crystal	method	remark	log10 k_fwd (s⁻¹ per site, unit coverages) at 200 °C	log10 k_fwd (s⁻¹ per site, unit coverages) at 300 °C	log10 k_fwd (s⁻¹ per site, unit coverages) at 400 °C	log10 of the site-normalized backward rate constant in s⁻¹ at unit coverages, 300 °C
Ir(CH2CHCHCH2)(ad) + O(ad) → Ir(ad) + CH2CHCH(CH2)O(ad) on Ir(111)	harmonic transition-state theory on r2SCAN+rVV10//rev-vdW-DF2	the same calculation in rev-vdW-DF2 missed its lab check on barriers; the saddle is only one stage's, and another may be higher; a much lower path may exist; DFT didn't follow the whole path	-9.8	-5.9	-3.2	3.7